DFT results

1. tetragonal B2ReW2 (space group P4/mbm, no. 127), NM calculation: DFT (r2SCAN) crystal density 16.98 g/cm^3, cohesive energy per atom 7.43 eV/atom, total DOS at the Fermi energy 0.54 per eV per atom